Calculated properties

r²SCAN+rVV10//rev-vdW-DF2 predicts that the reaction Al(CH3)2* + MoCl5* → Al(CH3)2Cl* + MoCl4* on Mo(110) (remark: this method puts whole depositions too far uphill) has a surface reaction energy ΔE, each adsorbate in its own cell of -0.91 eV. RPBE//rev-vdW-DF2 gives the reaction CN* → C* + N* on Ru/Si-terminated CsCl-type RuSi(110) (remark: not checked against measurements) a surface reaction energy ΔE, each adsorbate in its own cell of 0.87 eV. r²SCAN+rVV10//rev-vdW-DF2 gives the reaction HiPr-amd* → iPr-amd* + H* on Co/Si-terminated CoSi(100) (HiPr-amd: N,N'-diisopropylacetamidine, iPr-amd: N,N'-diisopropylacetamidinate) (remark: not checked against measurements; the slab's lower magnetic state isn't used) a surface reaction energy ΔE, each adsorbate in its own cell of -0.23 eV. optB88-vdW//rev-vdW-DF2 predicts that the reaction AlH2(N(CH3)2)* → AlH(N(CH3)2)* + H* on Al/Ni-terminated NiAl(110) (remark: this method puts whole depositions too far uphill) has a surface reaction energy ΔE, each adsorbate in its own cell of 0.01 eV.